Computed values

When the etch step (*O)3SiF + Cl(g) → (*O)2SiClF + *O• (Cl• breaking the Si-O back bond, from the Si side) on amorphous SiO2 with 4.1 F/nm² (at a site where one Si atom starts bonded to F at 1.56, O at 1.61, O at 1.62, O at 1.63 Å, 1.45 nm² cell) is calculated with transition-state theory on HSE06-D3(BJ)//r2SCAN+rVV10 with a CCSD(T) cluster correction (remark: this method missed its lab check on barriers; one patch of a glass that a learned potential made; one site of one small amorphous model; semilocal DFT tends to lower or remove radicals' barriers; the surface is metastable, as it has a lower form), the log10 of the rate constant of crossing the barrier in s⁻¹ (from the adsorbed state, 25 °C) is -14.4 and the log10 of the rate constant of crossing the barrier in s⁻¹ (from the adsorbed state, 250 °C) is -3.0.
We ran transition-state theory on HSE06-D3(BJ)//r2SCAN+rVV10 with a ωB97M-V cluster correction on the reaction N-H* + Ti(OMe)4 → N-Ti(OMe)3* + MeOH (first ligand exchange) on β-Si3N4(0001) terminated with 6.0 NH2 and 6.0 NH groups per nm² (1.50 nm² cell) (remark: r2SCAN+rVV10 missed its lab check on barriers; the products lie above the transition state) and found that its log10 of the rate constant of crossing the barrier in s⁻¹ (from the adsorbed state, 100 °C) is 4.6, its log10 of the rate constant of crossing the barrier in s⁻¹ (from the adsorbed state, 200 °C) is 6.4, its log10 of the rate constant of crossing the barrier in s⁻¹ (from the adsorbed state, 300 °C) is 7.6 and its log10 of the rate constant of crossing the barrier in s⁻¹ (from the adsorbed state, 400 °C) is 8.5.
When the etch step (*Ge)2Ge(OH)2 + H2O(g) + H2O(g) → (*Ge)Ge(OH)3 + *GeH + H2O(g) (H2O breaking the Ge-Ge back bond, with a second H2O as the proton's relay; once the site has reacted with 1 H2O) on Ge(111), with one H on each top Ge atom (1.25 nm² cell) is calculated with transition-state theory on HSE06-D3(BJ)//r2SCAN+rVV10 with a ωB97M-V cluster correction (remark: r2SCAN+rVV10 missed its lab check on barriers), the log10 of the rate constant of crossing the barrier in s⁻¹ (from the adsorbed state, 25 °C) is -20.7, the log10 of the rate constant of crossing the barrier in s⁻¹ (from the adsorbed state, 250 °C) is -6.8 and the log10 of the rate constant of crossing the barrier in s⁻¹ (from the adsorbed state, 600 °C) is 0.7.